Calculated properties

1. HF2⁻-induced splitting of the Hf–N bond in the oxidized hafnium nitride surface model HfF3-NHHf(OH)3 under aqueous conditions, pathway with the entering group first bound to the metal, at 1 M etchant with 3 more explicit waters: ωB97M-V/SMD//B3LYP-D4 (remark: this method missed its lab check; the metal has fewer neighbors than in many solids, so may react far more easily than its film; the metal may hold too few waters; ωB97M-V's barriers on metals are below measured ones; forms with a further bridge, which can be much lower, were left out) gas-phase electronic part of the Gibbs energy barrier at 25 °C 144.7 kJ/mol, continuum solvation part of the Gibbs energy barrier at 25 °C -73.6 kJ/mol, zero-point part of the Gibbs energy barrier at 25 °C -5.2 kJ/mol, thermal enthalpy part of the Gibbs energy barrier at 25 °C 0.1 kJ/mol, entropic (-TΔS) part of the Gibbs energy barrier at 25 °C 0.3 kJ/mol
2. post-reaction complex for the gas-phase ligand metathesis InF3 + GeH4 → InHF2 + GeH3F, singlet state: ωB97M-V//ωB97X-D3(BJ) (remark: not checked against measurements) enthalpy at 298 K relative to the separated reactants -116.9 kJ/mol
3. Si(111), with one OH on each top Si atom, reaction O-H* + InMe3 → O-InMe2* + CH4 (first ligand exchange), cell area 1.15 nm²: transition-state theory on HSE06-D3(BJ)//r2SCAN+rVV10 (remark: r2SCAN+rVV10 missed its lab check on barriers) log10 of the rate of crossing the barrier in s⁻¹ (from the gas at 1 Torr, per free site, 100 °C) 1.7, log10 of the rate of crossing the barrier in s⁻¹ (from the gas at 1 Torr, per free site, 200 °C) 1.2, log10 of the rate of crossing the barrier in s⁻¹ (from the gas at 1 Torr, per free site, 300 °C) 0.8, log10 of the rate of crossing the barrier in s⁻¹ (from the gas at 1 Torr, per free site, 400 °C) 0.6, log10 of the rate constant of crossing the barrier in s⁻¹ (from the adsorbed state, 100 °C) 4.7, log10 of the rate constant of crossing the barrier in s⁻¹ (from the adsorbed state, 200 °C) 6.3
4. elementary step (CH3)3CNH2(ads) → (CH3)3CNH(ads) + H(ads) on Mo(110) at a toluene precoverage of 1.1 nm⁻², supercell area of 1.75 nm²: optB88-vdW//rev-vdW-DF2 (remark: the same calculation in rev-vdW-DF2 missed its lab check on clean surfaces' barriers) activation barrier from the adsorbed reactant 0.72 eV
5. amorphous In-Ga-Zn oxide (In:Ga:Zn = 4:1:1), In atom (bonded to 4 O and 1 H; to 5 O without the defect; 1.86 Å from the defect) at interstitial H (charge -1; as H on metal; nearest metals Zn at 1.6 Å, In at 1.9 Å, Ga at 2.8 Å, In at 2.9 Å and Ga at 3.0 Å): LAK on r2SCAN geometries (remark: such values missed their lab check, which had only other elements; a learned potential made the glass; usually not the lowest form at this charge; includes a lasting rearrangement of the glass) quadrupole coupling C_Q of ¹¹⁵In -298 MHz
6. m-ZrO2, tellurium incorporated on the oxygen sublattice (Te_O), charge -1, spin 1/2, on the O site with 3 Zr at a mean 2.09 Å, about C1 symmetry, nucleus: O with 4 Zr at 2.14 to 2.23 Å, 2.14 Å from the atom with the most spin: DD-PBE0 on HSE06 geometries isotropic ¹⁷O hyperfine coupling a 1.64 MHz, axial ¹⁷O hyperfine coupling b (A∥ = a + 2b) -3.12 MHz, quadrupole coupling eQVzz/h of ¹⁷O -0.95 MHz, net spin on the atom (in its Voronoi cell) 0.039 electrons
7. antipolar orthorhombic (Pbca) ZrO2 with Se on 6.25% of the anion sites, Zr32O60Se4 periodic cell, no epitaxial constraint, relaxed lattice: DFT-r2SCAN (remark: not checked against measurements) energy relative to the polar Pca21 phase 3.2 meV per formula unit
8. reaction in which HF cleaves the Hf–N bond of HfF3-NHHf(OH)3, a model fragment of an oxidised hafnium nitride surface, in an aqueous medium, pathway with the entering group first bound to the metal, at 1 M etchant with 3 more explicit waters: PBE0-D3(BJ)/SMD//B3LYP-D4 (remark: this method missed its lab check; includes the metal's uptake of water; the metal may hold too few waters; forms with a further bridge, which can be much lower, were left out) Gibbs energy of the reactant complex relative to the separated reactants (25 °C) -157.5 kJ/mol, Gibbs energy of the first transition state relative to the separated reactants (Hf-F forms, 25 °C) -118.0 kJ/mol, Gibbs energy of the intermediate relative to the separated reactants (with the bond whole and a new group other than water on the metal, 25 °C) -206.1 kJ/mol, Gibbs energy of the second transition state relative to the separated reactants (Hf-N breaks, 25 °C) -142.2 kJ/mol, Gibbs energy of the product complex relative to the separated reactants (25 °C) -255.6 kJ/mol
9. Al3 Ni2 [P-3m1], D5_13, shear on the (11-20) plane in the [0001] direction, remaining stresses relaxed to zero: DFT-r2SCAN (remark: the indices depend on the axes' setting, which may be turned 180° about c from the usual one) true shear stress (at 19.2% shear strain) 14.4 GPa, true shear stress (at 21% shear strain) 14.1 GPa
10. VN [P-6m2], Ca on V's site: PBEsol on r2SCAN geometries (remark: not checked against measurements; a structure wasn't relaxed in its final electronic state) solution energy (against bulk Ca and bulk V) 4.99 eV
11. exit-channel complex of the protolysis SiF4(g) + CH3C(O)OH(g) → SiF3OC(CH3)(O)(g) + HF(g), singlet state: ωB97X-D3(BJ) entropy at 298 K and 1 bar relative to the separated reactants -134.3 J/(mol K), total Hirshfeld charge on the first reactant's atoms -0.12 e
12. amorphous phase of In-Ga-Zn-O with 2:3:1 cation stoichiometry, O atom (bonded to 1 In, 2 Ga and 1 Zn; 2.37 Å from the defect) at an O vacancy with one H 2.9 Å away (charge -1; as H on metal; the missing O was bonded to 2 In and 2 Ga; the metals nearest to the vacant site are Zn at 0.9 Å, In at 2.2 Å, In at 2.4 Å, Ga at 2.6 Å and Zn at 3.4 Å): DFT-r2SCAN (remark: such values missed their lab check; a learned potential made the glass; metals trap two of the electrons, and in HSE06 such forms are almost never as stable as charge +1) quadrupole coupling C_Q of ¹⁷O -3.98 MHz, field-gradient asymmetry η 0.54
13. As1 Ga1 [F-43m], O substituting for As at the (111) coherent twin boundary, rotation-type twin, total supercell charge +1: HSE06 on r2SCAN geometries (VASP) (remark: not checked against measurements; uncertain by about 0.005 eV from the potential step across the fault) segregation energy (on the site nearest the fault plane, negative if bound, from the side of the polar fault on which the guest's energy is lower) -0.056 eV
14. α-cristobalite SiO2(101) with 4.9 single silanols per nm², band of the torsion of OH bonded to Si (the higher in wavenumber of 2 such; one mode per cell) at the reacting site after the step Hf-O-H* + InMe3 → Hf-O-InMe2* + CH4 (earlier: HfCl4 binds at O-H and loses Cl as HCl, then H2O replaces the grafted group's Cl with OH, releasing HCl (three times)), 1.6 nm² cell: r2SCAN+rVV10 (remark: such values missed their lab check in r2SCAN+rVV10; the product may have lower forms) harmonic wavenumber 921 cm-1
15. atomic H on the Al/Ru-terminated RuAl(110) surface, 1.3 H atoms/nm², most stable site: rev-vdW-DF2 height of H above the clean surface's top atoms 0.98 Å, distance from H to the nearest Ru 1.81 Å, distance from H to the nearest Al 2.05 Å, Bader charge of H -0.35 e
16. thermal ALD of MoSi2 on Si-terminated hexagonal MoSi2(10-11) by sequential exposure to MoCl4, SiH4 and H2, doses: 10 Pa for 2 s then 100 Pa for 10 s then 100 Pa for 10 s, with 5 s purges: a mean-field microkinetic model on optB88-vdW//rev-vdW-DF2 (worse than guessing on published processes) (remark: this model missed its lab check; some by-products' volatility is assumed; saturation is unsure, as dense layers rebuild the surface; no growth of MoSi2; that may be false, as this functional puts deposition too far uphill) net Mo growth per cycle (100 °C) 0.00 atoms/nm², net Si growth per cycle (100 °C) -0.0077 atoms/nm²